Calculated properties

With r²SCAN+rVV10, we obtain for Ir adatom (single) on Ir(111), top layer Ir_3Ti in composition (remark: not checked against measurements; the added element's arrangement is assumed) a lowest hopping diffusion barrier of 0.383 eV.
With r²SCAN on r²SCAN+rVV10 geometries, we obtain for the reaction Al-N + H2O → Al-OH + H-N of one molecule with one Al-N bond in Al3O3N glass (for one 1.87 Å bond picked to give a low-energy transition state, where N bonded to 4 Al (at 87°, 116° and 129° to the bond) is displaced from Al bonded to 3 O and 1 N) (remark: not checked against measurements; a learned potential made the glass; other bonds change too; the search is unsure in glasses with a metal) an energy of the pre-reaction complex relative to the gas-phase molecule and the bare glass of 0.08 eV.
With r²SCAN ΔSCF on HSE06 geometries, we obtain for an added P atom (bonded to 1 O at 1.66 Å, 1 Si at 2.29 Å and 1 Ge at 2.33 Å; 0.5 Å into the Si0.75Ge0.25 from the Si0.75Ge0.25/SiO2 interface at the channel's upper face) at a Si dangling bond (backed by one Ge, one O and one Si) with P in place of the Si (charge 0; 0.5 Å into the Si0.75Ge0.25 from the Si0.75Ge0.25/SiO2 interface at the channel's upper face) in a stack of HfO2/SiO2 on Si0.75Ge0.25(001) strained to Si (remark: atoms' shifts narrowly missed their lab check; one small model of the interface; the alloy is an ordered stand-in) a P 2p3/2 line position on the binding-energy scale (Si0.75Ge0.25 VBM at zero, calibrated to one measured line) of 129.92 eV.
Calculations on interstitial N in bixbyite In2O3 (Ia-3) (charge +1, spin 1, about C1 symmetry) with PBEsol on HSE06 geometries (remark: such values missed their lab check; not corrected for spin contamination) yield an axial ZFS D_SS from the spin-spin interaction alone of 26963 MHz and an unsigned ZFS E value (electron spin dipolar term only) of 275 MHz.
With HSE06, we obtain for N_i in AlN (ground-state configuration in each charge state) (remark: not checked against measurements) a defect level E(0/-1) − E_v, hydrostatic strain with ΔV/V₀ = -1.5% of 2.671 eV, a defect level E(0/-1) − E_v, hydrostatic strain with ΔV/V₀ = +1.5% of 2.704 eV, a Fermi level above E_V at which the stable charge state changes between 0 and -1, with -2% biaxial strain in the (001) plane of 2.979 eV, a Fermi level above E_V at which the stable charge state changes between 0 and -1, with +2% biaxial strain in the (001) plane of 2.546 eV, a thermodynamic transition level (0/-1) relative to the valence band maximum, uniaxial stress along [100] giving -1% strain, energetically preferred orientation of 2.702 eV and a thermodynamic transition level (0/-1) relative to the valence band maximum, uniaxial stress along [100] giving +1% strain, energetically preferred orientation of 2.655 eV.
With HSE06 ΔSCF on r²SCAN geometries, we obtain for an O atom (neighbours Ga at 1.85 Å (which has 4 O), Zn at 1.98 Å (5 O), In at 2.07 Å (4 O)) in amorphous In-Ga-Zn-O (In:Ga:Zn = 2:3:1) (undefected host, quenched structure no. 2) (remark: not checked against measurements; a learned potential made the glass) an E_B(O 1s) − ⟨E_B(O 1s, defect-free film)⟩ of 0.65 eV.
With r²SCAN+rVV10, we obtain for the reaction N-H* + Hf(MeCp)2Me2 → N-Hf(MeCp)2Me* + CH4 (Hf(MeCp)2Me2 = dimethylbis(methylcyclopentadienyl)hafnium) on amorphous Si3N4 with 4.3 NH2 and 4.3 NH per 100 Å² of surface (surface cell area 2.33 nm²) (remark: one patch of a glass that a learned potential made; the slab has a lower form) a d_TS(H–C) of the bond formed in the reaction of 1.35 angstrom, a d_TS(Hf–N) of the bond formed in the reaction of 2.34 angstrom, a d_TS(N–H) of the bond cleaved in the reaction of 1.32 angstrom, a d_TS(Hf–C) of the bond cleaved in the reaction of 2.58 angstrom, a lower bound on the magnitude of the imaginary vibrational frequency at the transition state of 1143 1/cm and a zero-point energy difference between the transition state and the separated reactants of 0.02 eV.
Calculations on FE PbTiO3 (tetragonal, P4mm, (001) orientation) between the Ru-terminated faces of two RuAl(001) electrodes shorted together (17 cation layers, TiO2-terminated, CsCl-type RuAl strained to match the film, abrupt interfaces, single domain, layers numbered from the interface the polarization points away from) with r²SCAN+rVV10 (remark: not checked against measurements; the electrode is strained by up to 8.0%) yield a plane-resolved DOS at E = E_F in cation plane no. 7 of 8.7e-06 per eV per cation, a plane-resolved DOS at E = E_F in cation plane no. 8 of 2.1e-05 per eV per cation, a plane-resolved DOS at E = E_F in cation plane no. 9 of 0.00038 per eV per cation, a plane-resolved DOS at E = E_F in cation plane no. 10 of 0.00018 per eV per cation, a plane-resolved DOS at E = E_F in cation plane no. 11 of 0.012 per eV per cation and a plane-resolved DOS at E = E_F in cation plane no. 12 of 0.0011 per eV per cation.
Calculations on the reaction B2H6(g) → BH3* + BH3(g) (dissociative adsorption) at two bonded surface atoms (bare Ge and bare Ge) on otherwise H-covered Si(110) (1.25 nm² cell) with r²SCAN+rVV10 (remark: not checked against measurements) yield an energy of adsorption before reaction, with negative values for bound states of -0.29 eV, a reaction energy from separated reactants to separated products of 1.08 eV and a reaction energy at the most stable site found, from separated reactants to separated products of 0.84 eV.
Calculations on the reaction Ge-O-H* + Hf(NMe2)4 → Ge-O-Hf(NMe2)3* + HNMe2 (next cycle's ligand exchange; following O-H* + GeCl4 → O-GeCl3* + HCl and then O-GeCl3* + H2O → O-GeCl2(OH)* + HCl and then O-GeCl2(OH)* + H2O → O-GeCl(OH)2* + HCl and then O-GeCl(OH)2* + H2O → O-Ge(OH)3* + HCl; the grafted Ge is bonded to one O of the surface) on SiO2(101) surface (α-cristobalite) bearing 4.9 OH/nm² as single silanols (1.63 nm² supercell) with r²SCAN+rVV10 yield a transition-state interatomic distance of the H–N bond made in the reaction of 1.30 angstrom, a transition-state interatomic distance of the Hf–O bond made in the reaction of 2.27 angstrom, a TS bond length of the O–H bond that is cleaved of 1.21 angstrom, a TS bond length of the Hf–N bond that is cleaved of 2.19 angstrom and a lower bound on the imaginary vibrational wavenumber of the transition state of 648 1/cm.
With r²SCAN with HSE06 band edges, we obtain for Ti_i in hexagonal La2O3 (remark: a lower state may be missing; less sure for a partly filled d or f shell; r2SCAN misplaces the host's 4f levels; the host's gap may be too narrow) a charge-state transition level (2+/+) referenced to the VBM of 3.79 eV and a charge-state transition level (2+/+) under the CBM of 1.49 eV.
Calculations on the (C_Al–Si_Al) defect complex in α-Al2O3 (charge +2, C3 symmetry, local vibrational mode: the highest of 2, 2-fold degenerate) with r2SCAN (remark: its lab check passed, but had no case like this) yield a harmonic frequency of 1406 1/cm, a harmonic mode frequency ω (80-site supercell, Brillouin zone sampled at one point) of 1395 1/cm and a harmonic wavenumber ν̃ with the defect's carbon-12 atom replaced by carbon-13 of 1364 1/cm.
Calculations on Cl_O in low-density a-InGaZnO4 (5.24 g/cm³) (on a threefold-coordinated O site with Ga (1.84, 1.84 Å) and Zn (2.04 Å) neighbors in the pristine host) with DD-PBE0 (remark: a learned potential made the glass; not checked against measurements; one site in one model) yield a charge-state transition level (+/-) under the CBM of -0.25 eV.
Calculations on the aqueous conversion of [TiO(C2H6O7P2)(H2O)3] (distorted octahedral, singlet, ligand bound by 2 phosphoryl O, protonated at alcohol O and phosphoryl O ×2) to [Ti(C2H6O7P2)(OH)2(H2O)] (octahedral, singlet, ligand bound by 1 alcohol OH and 2 phosphoryl O, protonated at coordinated alcohol O and phosphoryl O ×2) (balanced by liquid water; ligand, in any protonation state: 1-hydroxyethane-1,1-diphosphonate) with LC-ωPBE-D3(BJ)/SMD//B3LYP-D4 with no outer waters (remark: not checked against measurements) yield a standard Gibbs energy change (ΔG°, 25 °C) of 11.1 kJ/mol.
Calculations on gaseous B(OiPr)2⁻ (singlet, anion of: diisopropoxoboron) with ωB97X-D3(BJ) yield a B Hirshfeld charge of -0.28 e and a Hirshfeld charge on each isopropoxo ligand of -0.36 e.
Calculations on surface decomposition of SiH3Br* to SiH2Br* + H* on the Si termination of NbSi2(10-12) with RPBE//rev-vdW-DF2 (remark: it probably has a faster way to split) yield an activation energy (E_a) relative to the adsorbed reactant state of 0.02 eV and a saddle-point energy with respect to the gaseous reactant of -0.21 eV.